formula & symmetry & case & method & remark & result \\
\hline
Nb3CrC4 & Pm-3m & +2% biaxial strain in the (001) plane, other dimensions held & PBEsol+DMFT & - & calculated energy gap 0.0 eV \\
RuMnTe$_4$ & No. 10 & - & rVV10 & - & near-Fermi-level density of states (DOS, window half-width ≈ 0.2 eV) 0.666 states/eV per atom; spin polarization near the Fermi level -9.27 %; G$_H$ 17.95 GPa; E$_{Hill}$ 47.40 GPa; largest atomic spin magnetic moment 3.088 μB; Poisson's ratio from the Hill-averaged bulk and shear moduli 0.320 \\
Si$_2$Ge$_3$C & No. 44 & - & HSEsol & - & average volume per atom 17 Å³ per atom \\
CaTiIr$_2$ & No. 123 & - & GGA-PBEsol & - & lowest zone-center optical phonon frequency (negative if imaginary) 86.16 cm-1; ab-plane electron-phonon resistivity at 300 K 5.725 μΩ·cm; phonon-limited resistivity along the c axis at 300 K 4.713 μΩ·cm; total EPC strength λ 0.132; mean free path of electrons at 300 K 25.54 nm \\
Mo$_3$WC$_4$ & No. 8 & - & GGA-PBEsol & - & ρ 9.948 g/cm^3; average distance from each atom to its closest neighbor 2.120 Å; cell length a 6.023 Å; length of lattice vector b 5.946 Å; lattice parameter c 5.085 Å; angle between the a and c axes of the conventional cell 107.6 ° \\
Sn$_2$Ge$_2$S$_3$Se & No. 8 & (001) biaxial strain, ε = +1% & r²SCAN & doubtful: it relaxed to a cell whose proportions differ from the given one's by over 8% & calculated minimum direct band gap 0.435 eV \\
ZnSnSb2 & I-42d & -3% uniaxial strain along [110] & GGA-PBEsol & without LO-TO splitting & highest optical phonon frequency at Γ 208 cm-1 \\
MgBeC$_4$ & No. 65 & - & AFQMC & - & E$_{coh}$ 5.392 eV/atom \\